DFT results

formula	system	theory	remark	minimum segregation energy over all sites, relative to a substitutional site in bulk CuAl₂ (negative if bound) [eV]
P on a Cu site at the Σ5 (310)[001] symmetric tilt grain boundary of θ-phase CuAl₂	one solute atom per 0.91 nm²	RPBE	not checked against measurements; the solute relaxes over 1 Å off that site	-0.41